With DFT (r2SCAN), we obtain for strontium ruthenium oxide (Sr4Ru2O9) (P321) a shear modulus μ of 48 GPa and an E-modulus of 123 GPa.
Calculations on Ge2MoN4 (P2_1/m) with DFT (r2SCAN) yield a shear modulus μ of 59 GPa and an E-modulus of 159 GPa.
With DFT (PBEsol), we obtain for intermetallic Re5RuAl7 (P4/nmm) a shear modulus μ of 150 GPa and an E-modulus of 366 GPa.
With DFT (r2SCAN), we obtain for Li17MnTiTa17O36 (Cm) a shear modulus μ of 116 GPa and an E-modulus of 286 GPa.
With DFT (r2SCAN), we obtain for Zr3PS4 (P6_3/mmc) a shear modulus μ of 21 GPa and an E-modulus of 51 GPa.
With DFT (r2SCAN), we obtain for ordered Mg0.25Cd0.25Zn0.5BeTe2 (P-4) a shear modulus μ of 27 GPa and an E-modulus of 70 GPa.
With r2SCAN+D4, we obtain for GeSi4H2 (P3m1) a shear modulus μ of 28 GPa and an E-modulus of 65 GPa.
Calculations on KNb12C8Se8 (P-3m1) with DFT (r2SCAN) yield a shear modulus μ of 35 GPa and an E-modulus of 88 GPa.
Calculations on scandium palladium arsenide (ScPdAs) (F-43m) with DFT (r2SCAN) yield a shear modulus μ of 43 GPa and an E-modulus of 114 GPa.
With DFT (r2SCAN), we obtain for intermetallic W4Ni2Rh3Ir7 (P-4m2) a shear modulus μ of 170 GPa and an E-modulus of 436 GPa.
Calculations on nickel gallium antimonide (Ni2GaSb) (Cmcm) with DFT (r2SCAN) yield a shear modulus μ of 59 GPa and an E-modulus of 155 GPa.
Calculations on gadolinium indium gallium fluoride (GdIn3Ga8F36) (P-3) with DFT (r2SCAN) yield a shear modulus μ of 33 GPa and an E-modulus of 77 GPa.
With DFT (r2SCAN), we obtain for Mg3ZnO4 (I-43m) a shear modulus μ of 115 GPa and an E-modulus of 282 GPa.
With DFT (PBEsol), we obtain for La2OTe2 (Ibam) a shear modulus μ of 24 GPa and an E-modulus of 63 GPa.
With r2SCAN+rVV10, we obtain for HfSeS (F-43m) a shear modulus μ of 32 GPa and an E-modulus of 78 GPa.
With DFT (r2SCAN), we obtain for intermetallic Zr2Ta (P-3m1) a shear modulus μ of 22 GPa and an E-modulus of 63 GPa.
With DFT (r2SCAN), we obtain for intermetallic CuPb2Bi2 (P4bm) a shear modulus μ of 12 GPa and an E-modulus of 35 GPa.
Calculations on calcium nickel oxide (Ca4Ni3O10) (Pbca) with DFT (r2SCAN) yield a shear modulus μ of 62 GPa and an E-modulus of 160 GPa.
With DFT (r2SCAN), we obtain for K2Hf(AsO4)2 (P-3) a shear modulus μ of 23 GPa and an E-modulus of 57 GPa.
Calculations on NiBO3 (R-3) with r2SCAN+U yield a shear modulus μ of 106 GPa and an E-modulus of 265 GPa.
Calculations on scandium cobalt silicide (ScCo16Si15) (R3) with DFT (r2SCAN) yield a shear modulus μ of 117 GPa and an E-modulus of 300 GPa.
With DFT (r2SCAN), we obtain for titanium gold carbide (Ti3Au2C2) (R-3m) a shear modulus μ of 82 GPa and an E-modulus of 214 GPa.
Calculations on vanadium oxide (V2O5) (P4_2/m) with r2SCAN+D4 yield a shear modulus μ of 49 GPa and an E-modulus of 122 GPa.
Calculations on Ti3C2N (Immm) with DFT (r2SCAN) yield a shear modulus μ of 214 GPa and an E-modulus of 511 GPa.
With r2SCAN+rVV10, we obtain for rhodium tin telluride (Rh2SnTe) (Pmn2_1) a shear modulus μ of 57 GPa and an E-modulus of 151 GPa.
With DFT (r2SCAN), we obtain for Si5O(AsO4)6 (R-3) a shear modulus μ of 54 GPa and an E-modulus of 132 GPa.
With DFT (r2SCAN), we obtain for intermetallic LiNi5Sn3 (Cmcm) a shear modulus μ of 41 GPa and an E-modulus of 113 GPa.
Calculations on sulvanite-type Cu3VTe4 (P-43m) with r2SCAN+rVV10 yield a shear modulus μ of 22 GPa and an E-modulus of 56 GPa.
With DFT (r2SCAN), we obtain for Ta2Te3O14 (P2_1/c) a shear modulus μ of 101 GPa and an E-modulus of 237 GPa.
Calculations on cesium scandium oxide (CsScO2) (P4/nmm) with DFT (r2SCAN) yield a shear modulus μ of 25 GPa and an E-modulus of 64 GPa.
With DFT (r2SCAN), we obtain for manganese germanide (Mn9Ge) (P4/m) a shear modulus μ of 55 GPa and an E-modulus of 134 GPa.
With r2SCAN+rVV10, we obtain for BiAlI4Br2 (P-1) a shear modulus μ of 4 GPa and an E-modulus of 12 GPa.